Within GGA-PBEsol, bcc Mo Σ3 (112)[1-10] symmetric tilt grain boundary containing C solute (area per solute atom of 0.73 nm²) (remark: only its sign in r2SCAN was checked against measurements) is found to have a Rice-Wang change in the work of separation per solute atom (negative if embrittling) (solute left where the cleavage finds it) of 0.13 eV.
interstitial O at the (113) twin boundary in C54 TiSi₂ (A = 0.72 nm² per solute, unit cell set with c > b > a) was studied in r2SCAN meta-GGA (remark: not checked against measurements; the fracture surfaces are metastable), where its Rice-Wang change in the work of separation per solute atom (negative if embrittling) (solute left where the cleavage finds it) equals -1.21 eV, its change in the work of separation per area (solute left where the cleavage finds it) equals -0.27 J/m² and its free-surface segregation energy from an interstitial site in bulk TiSi2 (negative if bound) (solute left where the cleavage finds it) equals -3.31 eV.
Co substituting for Ni at the Σ3 (111)[1-10] symmetric tilt grain boundary in NiAl with the CsCl structure (area per solute atom of 0.57 nm²) was studied in GGA-PBEsol (remark: not checked against measurements), where its Rice-Wang change in the work of separation per solute atom (negative if embrittling) (solute at its most stable site on either fracture surface) equals -0.03 eV.
interstitial N at the coincidence interface of Al-terminated θ-CuAl2(001) with Ti(0001) (1.08 nm² of interface per solute atom, supercell with 3:15 surface cells, rotation angle 15°, in-plane strains in Ti of 0.1% and -3.6%) was studied in r2SCAN meta-GGA (remark: this method missed its lab check; an idealized interface, with no sites tried inside the Ti; the partner has distorted; the host has moments that may be an artifact; the interface was relaxed in a higher electronic state; may not be fully relaxed; the conductor would break within itself first), where its Rice-Wang change in the work of separation per solute atom (negative if embrittling) (solute on the CuAl2 fracture surface) equals 1.78 eV and its change in the work of separation per area (solute on the CuAl2 fracture surface) equals 0.26 J/m².
Cl substituting for Al at the coincidence interface of Al₃Sc(111) with N-terminated TiN(111) (1 solute per 0.87 nm², 1:4 surface unit cell match, twist angle 0°, TiN strain -3.4% and -3.4%) was studied in GGA-PBEsol (remark: the same calculation in r2SCAN missed its lab check; an idealized interface, with no sites tried inside the TiN; the fracture surfaces are metastable; the conductor would break within itself first), where its Rice-Wang change in the work of separation per solute atom (negative if embrittling) (solute on the Al3Sc fracture surface) equals -2.29 eV.
Within RPBE, O at the Σ11 (113)[1-10] symmetric tilt grain boundary in fcc Al (one solute atom per 0.93 nm²) (remark: only its sign in r2SCAN was checked against measurements) is found to have a Rice-Wang change in the work of separation per solute atom (negative if embrittling) (solute at its most stable site on either fracture surface) of -0.47 eV.
Within RPBE, N in an interstitial position at the (211) twin GB of C11b MoSi₂ (area per solute atom of 0.85 nm²) (remark: not checked against measurements) is found to have a Rice-Wang change in the work of separation per solute atom (negative if embrittling) (solute left where the cleavage finds it) of -1.37 eV.
Within r2SCAN meta-GGA, S substituting for Al at the coincidence interface of Al3Sc(111) with Si-terminated 3C-SiC(111) (1 solute per 1.16 nm², 4:13 surface unit cell match, twist angle 13.9°, SiC strain 4.1% and 4.1%) (remark: this method missed its lab check; an idealized interface, with no sites tried inside the SiC; the conductor would break within itself first; includes a transfer of charge that parted faces wouldn't have) is found to have a Rice-Wang change in the work of separation per solute atom (negative if embrittling) (solute on the SiC fracture surface) of 0.25 eV and a change in the work of separation per area (solute on the SiC fracture surface) of 0.03 J/m².
Within GGA-PBEsol, N impurity at the Σ5 (310)[001] symmetric tilt grain boundary in face-centered cubic Ir (area per solute atom of 0.94 nm²) (remark: only its sign in r2SCAN was checked against measurements) is found to have a Rice-Wang change in the work of separation per solute atom (negative if embrittling) (solute at its most stable site on either fracture surface) of -1.89 eV.
Within r2SCAN meta-GGA, N segregant at the Ta-terminated Ir(111)/WC-type TaN(0001) coincidence interface (1 solute per 1.02 nm², 16:13 surface unit cell match, twist angle 13.9°, TaN strain 2.7% and 2.7%) (remark: this method missed its lab check; an idealized interface, with no sites tried inside the TaN; the host has moments that may be an artifact; the conductor would break within itself first) is found to have a Rice-Wang change in the work of separation per solute atom (negative if embrittling) (solute on the Ir fracture surface) of 0.01 eV and a change in the work of separation per area (solute on the Ir fracture surface) of 0.00 J/m².
Ti solute at the Σ7(21-30)[0001] STGB in hcp Ru (area per solute atom of 0.61 nm²) was studied in GGA-PBEsol (remark: only its sign in r2SCAN was checked against measurements; the host has moments that may be an artifact), where its Rice-Wang change in the work of separation per solute atom (negative if embrittling) (solute left where the cleavage finds it) equals 0.17 eV.
W at the coincidence interface of Cu(111) with β-Si3N4(0001) (one solute atom per 0.50 nm², matched at 9:1 surface cells, rotated by 0°, Si3N4 strained by -0.3% and -0.3%) was studied in RPBE (remark: the same calculation in r2SCAN missed its lab check; an idealized interface, with no sites tried inside the Si3N4; the conductor would break within itself first; the fracture surfaces are metastable; includes a transfer of charge that parted faces wouldn't have), where its Rice-Wang change in the work of separation per solute atom (negative if embrittling) (solute on the Si3N4 fracture surface) equals 0.44 eV.
Within r²SCAN+rVV10, P substituting for Co at the coincidence interface of Si-terminated CoSi2(111) with two sheets of graphene (one solute per 1.10 nm² of interface, 3:7 surface-cell match, rotation angle 10.9°, graphene under 0.1% and 0.1% in-plane strain) (remark: the same calculation in r2SCAN missed its lab check; an idealized interface, with no sites tried inside the graphene) is found to have a Rice-Wang change in the work of separation per solute atom (negative if embrittling) (solute on the CoSi2 fracture surface) of 0.02 eV and a change in the work of separation per area (solute on the CoSi2 fracture surface) of 0.00 J/m².
Within r2SCAN meta-GGA, W at the coincidence interface of Rh(111) with Si-terminated 3C-SiC(111) (one solute atom per 0.75 nm², matched at 4:3 surface cells, rotated by 30°, SiC strained by 0.7% and 0.7%) (remark: this method missed its lab check; an idealized interface, with no sites tried inside the SiC; the conductor would break within itself first) is found to have a Rice-Wang change in the work of separation per solute atom (negative if embrittling) (solute on the Rh fracture surface) of -0.30 eV and a change in the work of separation per area (solute on the Rh fracture surface) of -0.06 J/m².
Mn substituting on the Cu site at the (211) twin interface in the θ phase CuAl₂ (area per solute atom of 0.74 nm²) was studied in r2SCAN meta-GGA (remark: not checked against measurements), where its Rice-Wang change in the work of separation per solute atom (negative if embrittling) (solute left where the cleavage finds it) equals 0.10 eV, its change in the work of separation per area (solute left where the cleavage finds it) equals 0.02 J/m² and its free-surface segregation energy from a substitutional site in bulk CuAl2 (negative if bound) (solute left where the cleavage finds it) equals -0.14 eV.
interstitial F at the Σ9 (221)[1-10] symmetric tilt grain boundary in CsCl-type RuAl (one solute atom per 0.80 nm²) was studied in RPBE (remark: not checked against measurements), where its Rice-Wang change in the work of separation per solute atom (negative if embrittling) (solute at its most stable site on either fracture surface) equals -2.59 eV.
Within RPBE, palladium segregated at the Mo(001)∥TiN(001) coincidence interface (1 solute per 0.79 nm², 8:9 surface unit cell match, twist angle 45°, TiN strain -0.7% and -0.7%) (remark: the same calculation in r2SCAN missed its lab check; an idealized interface, with no sites tried inside the TiN) is found to have a Rice-Wang change in the work of separation per solute atom (negative if embrittling) (solute on the TiN fracture surface) of 2.85 eV.
Cl substituting for Co at the coincidence interface of Si-terminated CoSi2(111) with bcc Ta(110) (1.22 nm² of interface per solute atom, supercell with 5:8 surface cells, rotation angle 24.7°, in-plane strains in Ta of 0.5% and -1.5%) was studied in r2SCAN meta-GGA (remark: this method missed its lab check; an idealized interface, with no sites tried inside the Ta; the conductor would break within itself first), where its Rice-Wang change in the work of separation per solute atom (negative if embrittling) (solute on the CoSi2 fracture surface) equals -3.15 eV and its change in the work of separation per area (solute on the CoSi2 fracture surface) equals -0.41 J/m².
substitutional B on Si sites at the WSi₂(110)/TiN(111) interface (tetragonal WSi₂, N-terminated TiN) (1 solute per 0.71 nm², 4:9 surface unit cell match, twist angle 0.2°, TiN strain 1.2% and 0.4%) was studied in r2SCAN meta-GGA (remark: this method missed its lab check; an idealized interface, with no sites tried inside the TiN), where its Rice-Wang change in the work of separation per solute atom (negative if embrittling) (solute on the WSi2 fracture surface) equals 0.33 eV and its change in the work of separation per area (solute on the WSi2 fracture surface) equals 0.07 J/m².
Within r2SCAN meta-GGA, B-for-Si substitution at the Σ11 (113)[1-10] symmetric tilt grain boundary in cubic fluorite-type CoSi₂ (area per solute atom of 0.94 nm²) (remark: not checked against measurements; the fracture surfaces are metastable; the host has moments that may be an artifact) is found to have a Rice-Wang change in the work of separation per solute atom (negative if embrittling) (solute at its most stable site on either fracture surface) of 0.05 eV, a change in the work of separation per area (solute at its most stable site on either fracture surface) of 0.01 J/m² and a free-surface segregation energy from a substitutional site in bulk CoSi2 (negative if bound) (solute at its most stable site on either fracture surface) of -1.20 eV.
Within GGA-PBEsol, Al segregant at the N-terminated Cu(111)/WC-type TaN(0001) coincidence interface (1 solute per 0.66 nm², 4:3 surface unit cell match, twist angle 30°, TaN strain -0.6% and -0.6%) (remark: the same calculation in r2SCAN missed its lab check; an idealized interface, with no sites tried inside the TaN; the fracture surfaces are metastable) is found to have a Rice-Wang change in the work of separation per solute atom (negative if embrittling) (solute on the TaN fracture surface) of -0.35 eV.
Within RPBE, P substituting for Ru at the coincidence interface of RuAl(110) with Si-terminated 3C-SiC(111) (one solute atom per 1.64 nm², matched at 13:20 surface cells, rotated by 16.1°, SiC strained by 0.8% and -1.3%) (remark: the same calculation in r2SCAN missed its lab check; an idealized interface, with no sites tried inside the SiC; includes a transfer of charge that parted faces wouldn't have) is found to have a Rice-Wang change in the work of separation per solute atom (negative if embrittling) (solute on the SiC fracture surface) of -1.80 eV.
Within GGA-PBEsol, interstitial C at the metastable form of the coincidence interface of RuAl(110) with O-terminated α-quartz SiO2(0001) (1 solute per 1.26 nm², 10:6 surface unit cell match, twist angle 0°, SiO₂ strain 1.1% and -1%) (remark: the same calculation in r2SCAN missed its lab check; an idealized interface, with no sites tried inside the SiO2; the partner has distorted; the clean interface may be only metastable; the interface was relaxed in a higher electronic state; the conductor would break within itself first; the fracture surfaces are metastable; the bare oxygen-rich face may have a lower form) is found to have a Rice-Wang change in the work of separation per solute atom (negative if embrittling) (solute on the RuAl fracture surface) of -0.34 eV.
Cl replacing Sc at the coincidence heterointerface of Al₃Sc(111) and the Ta-terminated (0001) face of WC-prototype TaN (1 solute per 0.87 nm², 1:4 surface unit cell match, twist angle 0°, TaN strain -1.6% and -1.6%) was studied in r2SCAN meta-GGA (remark: this method missed its lab check; an idealized interface, with no sites tried inside the TaN; the host has moments that may be an artifact; the conductor would break within itself first), where its Rice-Wang change in the work of separation per solute atom (negative if embrittling) (solute on the Al3Sc fracture surface) equals -2.11 eV and its change in the work of separation per area (solute on the Al3Sc fracture surface) equals -0.39 J/m².
Within RPBE, O at the Σ13 (510)[001] symmetric tilt grain boundary in fcc Cu (area per solute atom of 0.98 nm²) (remark: only its sign in r2SCAN was checked against measurements) is found to have a Rice-Wang change in the work of separation per solute atom (negative if embrittling) (solute at its most stable site on either fracture surface) of -0.94 eV.
Cl substituting for Si at the metastable form of the coincidence interface of C54 TiSi2(001) with N-terminated wurtzite AlN(000-1) (one solute in every 0.79 nm², 4:9 surface cells coincident, 0.1° twist, AlN lattice strained by 2.5% and 1.9%, axes ordered from a (shortest) to c (longest)) was studied in r2SCAN meta-GGA (remark: this method missed its lab check; an idealized interface, with no sites tried inside the AlN; the clean interface may be only metastable; the conductor would break within itself first; includes a transfer of charge that parted faces wouldn't have), where its Rice-Wang change in the work of separation per solute atom (negative if embrittling) (solute on the AlN fracture surface) equals 0.35 eV and its change in the work of separation per area (solute on the AlN fracture surface) equals 0.07 J/m².
Cl at the coincidence-lattice interface between Cu(111) and Si-terminated 3C-SiC(111) (1 solute per 0.72 nm², 13:9 surface unit cell match, twist angle 13.9°, SiC strain -1.4% and -1.4%) was studied in GGA-PBEsol (remark: the same calculation in r2SCAN missed its lab check; an idealized interface, with no sites tried inside the SiC; the conductor would break within itself first; includes a transfer of charge that parted faces wouldn't have), where its Rice-Wang change in the work of separation per solute atom (negative if embrittling) (solute on the SiC fracture surface) equals -3.57 eV.
Pd at the Cu(111)/Ru(0001) coincidence interface (0.72 nm² of interface per solute atom, supercell with 13:12 surface cells, rotation angle 16.1°, in-plane strains in Ru of -2.7% and -2.7%) was studied in RPBE (remark: the same calculation in r2SCAN missed its lab check; an idealized interface, with no sites tried inside the Ru; the conductor would break within itself first), where its Rice-Wang change in the work of separation per solute atom (negative if embrittling) (solute on the Cu fracture surface) equals -0.12 eV.
Within GGA-PBEsol, C at the Ir(111)/β-Si₃N₄(0001) coincidence interface (1 solute per 1.60 nm², 25:3 surface unit cell match, twist angle 30°, Si₃N₄ strain 3.2% and 3.2%) (remark: the same calculation in r2SCAN missed its lab check; an idealized interface, with no sites tried inside the Si3N4; includes a transfer of charge that parted faces wouldn't have) is found to have a Rice-Wang change in the work of separation per solute atom (negative if embrittling) (solute on the Si3N4 fracture surface) of 1.28 eV.
Within GGA-PBEsol, F at the coincidence-lattice interface between Ir(111) and Si-terminated 3C-SiC(111) (1 solute per 0.77 nm², 4:3 surface unit cell match, twist angle 30°, SiC strain 1.9% and 1.9%) (remark: the same calculation in r2SCAN missed its lab check; an idealized interface, with no sites tried inside the SiC; the conductor would break within itself first) is found to have a Rice-Wang change in the work of separation per solute atom (negative if embrittling) (solute on the Ir fracture surface) of -2.11 eV.
phosphorus at the coincidence-lattice interface of rhodium (111) with the nitrogen-terminated (111) face of TiN (1 solute per 1.00 nm², 16:13 surface unit cell match, twist angle 13.9°, TiN strain -0.4% and -0.4%) was studied in RPBE (remark: the same calculation in r2SCAN missed its lab check; an idealized interface, with no sites tried inside the TiN), where its Rice-Wang change in the work of separation per solute atom (negative if embrittling) (solute on the TiN fracture surface) equals -0.10 eV.
Within r2SCAN meta-GGA, Ti at the coincidence interface of Ru(0001) with Ti-terminated TiN(111) (1 solute per 1.01 nm², 16:13 surface unit cell match, twist angle 13.9°, TiN strain 0.3% and 0.3%) (remark: this method missed its lab check; an idealized interface, with no sites tried inside the TiN; the conductor would break within itself first) is found to have a Rice-Wang change in the work of separation per solute atom (negative if embrittling) (solute on the Ru fracture surface) of -0.39 eV and a change in the work of separation per area (solute on the Ru fracture surface) of -0.06 J/m².